Computed values

| Compound | Symmetry | Method | Result |
|---|---|---|---|
| Mg6Ni16As7 | Fm-3m | PBEsol+DMFT at 600 K with a fixed double counting, paramagnetic | paramagnet's gap by DMFT 0.0 eV; mass enhancement by DMFT 1.29; electronic heat capacity coefficient γ by DMFT, per formula unit 30.2 mJ/(mol K²); largest instantaneous local moment along one axis by DMFT 0.95 μB; paramagnet's largest lasting local moment along one axis by DMFT 0.06 μB |
| Y6Ir5 | Immm | r2SCAN+DMFT at 600 K with a fixed double counting, paramagnetic | paramagnet's gap by DMFT 0.0 eV; mass enhancement by DMFT 1.03; instantaneous local moment by DMFT 1.258 μB; lasting local moment by DMFT 0.04 μB |